Q: What does binary-encounter-Bethe (BEB) theory on Hartree-Fock orbitals with an ωB97M-V threshold give for gaseous Nb(NtBu)F2 (name: (tert-butylimido)difluoroniobium) (remark: not checked against measurements; Hartree-Fock's electronic state may differ from DFT's)?
A: The total electron-impact ionization cross section Q_ion(70 eV) is 17.4 Å², the total electron-impact ionization cross section Q_ion(100 eV) is 17.5 Å², the total electron-impact ionization cross section Q_ion(200 eV) is 14.6 Å², the total electron-impact ionization cross section Q_ion(500 eV) is 8.91 Å² and the total electron-impact ionization cross section Q_ion(1000 eV) is 5.49 Å².

Q: What does GGA-PBEsol give for Ti-site Si at an ⟨a⟩ edge dislocation of the prismatic slip system in Ti (P6_3/mmc) (Burgers vector b = 1/3⟨11-20⟩, dislocation line ∥ [0001], glide plane (1-100), defect spacing along the line 9.2 Å) (remark: the same calculation in r2SCAN missed its lab check in other metals)?
A: The binding energy to the dislocation (positive = attractive) is 0.37 eV.

Q: What does harmonic transition-state theory on optB88-vdW//rev-vdW-DF2 give for breakdown of CH3NH2 already adsorbed on copper (111) into CH3* and NH2* (remark: the same calculation in rev-vdW-DF2 missed its lab check on barriers)?
A: The log10 of the forward rate constant in s⁻¹ at 200 °C is -9.3, the log10 of the forward rate constant in s⁻¹ at 300 °C is -5.3, the log10 of the forward rate constant in s⁻¹ at 400 °C is -2.5, the log10 of the reverse rate constant in s⁻¹ at 300 °C, per site at unit coverages is 0.3 and the log10 of the reaction probability per incident gas molecule at 300 °C is -14.7.

Q: What does optB88-vdW//rev-vdW-DF2 give for Ta(CH3OH)(CH3O)3N adsorbed on N-terminated ε-TaN(10-11) (remark: the same calculation in rev-vdW-DF2 missed its lab check)?
A: The ΔE_f (vs. Ta(s), CH4(g), H2O(g), NH3(g), H2(g)) is -3.59 eV.

Task: estimate the ωB97M-V/C-PCM//B3LYP-D4 with no outer waters result for the formation of [SbF6]⁻ and H2O from [SbF5(OH)]⁻ and HF in aqueous media (remark: not checked against measurements, and ωB97M-V/SMD's mean absolute error on binding constants is 8.1 log units).
Answer: decimal logarithm of the equilibrium constant K at 25 °C 3.1

Task: estimate the rev-vdW-DF2 result for CH3N(CH3)CH2CHN(CH3)CH3* on Si-terminated NiSi2(111).
Answer: nearest surface Si distance from adsorbate C 2.02 Å, nearest surface Si distance from adsorbate N 2.07 Å, largest C-N bond length inside the adsorbate 1.51 Å and intra-adsorbate C–C bond length 1.55 Å

Task: estimate the r²SCAN result for a Ga atom (with a share of the trapped electrons; neighbours O at 1.85, 1.87 and 1.90 Å; nearest metal In at 2.57 Å; 3.33 Å from the defect) at interstitial H (charge -1; as a hydroxyl; nearest metals Ga at 2.4 Å, Ga at 2.5 Å, Zn at 2.6 Å, Zn at 2.7 Å and In at 2.8 Å) in amorphous In-Ga-Zn-O (In:Ga:Zn = 1:3:2) (remark: not checked against measurements; a learned potential made the glass; metals trap two of the electrons, and in HSE06 such forms are almost never as stable as charge +1; without the cell's charged background, about 0.2 eV higher per unit of positive charge; with the core hole its sign may differ).
Answer: Ga 1s binding energy shift in the initial-state approximation, relative to the Ga mean in the pristine film 0.16 eV and initial-state gallium 1s core-electron binding energy minus that of the same atom without the defect 0.34 eV

Q: What does LAK on r2SCAN geometries give for a Zn atom (with a share of the trapped electrons; neighbours O at 1.94, 2.00 and 2.36 Å; nearest metal Ga at 2.42 Å; 1.54 Å from the defect) at an O vacancy (charge 0; the missing O was bonded to 1 Ga and 3 Zn; nearest metals Ga at 1.5 Å, Zn at 1.5 Å, Zn at 2.6 Å, Zn at 2.7 Å and Ga at 3.6 Å) in glassy InGaZnO4 (remark: such values missed their lab check; a learned potential made the glass)?
A: The ⁶⁷Zn quadrupolar coupling constant C_Q is 26.9 MHz and the η (EFG) is 0.47.

Task: estimate the LDA result for m-ZrO2 (P21/c) with 12.5 cat.% Si filling consecutive cation layers one by one along the polar phase's a axis (Zr28Si4O64 periodic cell, no epitaxial constraint, relaxed lattice).
Answer: mean static relative permittivity at constant strain 18.8, lowest principal static κ at fixed strain 15.7, middle principal static relative permittivity at fixed strain 19.8 and highest principal static relative permittivity at constant strain 21.0

Task: estimate the optB88-vdW//r2SCAN+rVV10 result for H2 adsorbed on a full inhibitor layer of hexafluoroacetylacetone (enol) (bound by Hhfac → C5HO2F6* + ½ H2; 2.0 per nm²) on bare W(110) (1.48 nm² cell) (remark: r2SCAN+rVV10 missed its lab check on layers' densities and losses; the adsorbed molecule has a nearly broken bond).
Answer: molecular adsorption energy (negative if bound) -0.44 eV

Task: estimate the PBE0-D3(BJ)//ωB97X-D3(BJ) result for the gas-phase dissociation GeCl4(NHMe2) → GeCl4 + HNMe2 (remark: not checked against measurements).
Answer: bond strength (BDE, 0 K) 0.34 eV

Task: estimate the HSE result for the P_C–Va_C center in 4H-SiC (4H polytype, charge 0, spin 1/2, on the hexagonal site of C and the quasi-cubic site of C, about Cs symmetry, nucleus: Si with 4 C at 1.88 to 1.90 Å, 3.11 Å from the atom with the most spin, mean of 2 alike) (remark: this charge is never the stable one).
Answer: Voronoi spin population of the atom 0.013 electrons, site-projected net spin of s character (PAW sphere) 0.001 electrons, p-orbital spin population in the atom's PAW sphere 0.005 electrons and d contribution to the site's PAW-sphere spin magnetisation 0.004 electrons

Task: estimate the optB86b-vdW on r2SCAN geometries result for silicon diffusion via vacancies in Hf1 N1 (Fm-3m) (substituting for N, as a complex with a vacant N site) (remark: not checked against measurements).
Answer: vacancy–solute binding energy, positive for attraction 0.23 eV

Task: estimate the r2SCAN+rVV10//rev-vdW-DF2 result for an adlayer of TiCp on Si-terminated TiSi(210) (axes b < c < a) (cell cross-section 1.95 nm^2) (remark: not checked against measurements).
Answer: average formation energy per adsorbate with respect to solid Ti, CH4 gas and H2 gas, 0.5 adsorbates/nm² 4.67 eV, average formation energy per adsorbate with respect to solid Ti, CH4 gas and H2 gas, 1.5 adsorbates/nm² 4.67 eV, average formation energy per adsorbate with respect to solid Ti, CH4 gas and H2 gas, 2.6 adsorbates/nm² 4.71 eV and average formation energy per adsorbate with respect to solid Ti, CH4 gas and H2 gas, 3.6 adsorbates/nm² 4.74 eV

Q: What does LDA give for Y-doped polar orthorhombic ZrO2 (Pca2₁) with Y on 6.25% of cation sites and charge-compensating vacancies on 1.56% of O sites (film orientation (111), biaxial strain +1%, one Zr30Y2O63 SQS, switching path: uniform, via Pbcm, oxygen through the cation planes) (remark: not checked against measurements)?
A: The polarisation switching barrier is 144.0 meV per formula unit, the E_reversed − E_initial (dopants fixed in place) is -0.4 meV per formula unit and the P_s = ΔP/2 along the c axis is 68.1 μC cm⁻².

Task: estimate the harmonic transition-state theory on rev-vdW-DF2 result for cleavage of hydrogen from surface-bound CH3CH2CH2CH, with CH3CH2CH2C and H both staying adsorbed, on C54-TiSi2(111) terminated by silicon (remark: this method missed its lab check on barriers).
Answer: log10 of the forward rate constant in s⁻¹ at 200 °C 8.3, log10 of the forward rate constant in s⁻¹ at 300 °C 9.2, log10 of the forward rate constant in s⁻¹ at 400 °C 9.8 and log10 of the reverse rate constant in s⁻¹ at 300 °C, per site at unit coverages 8.6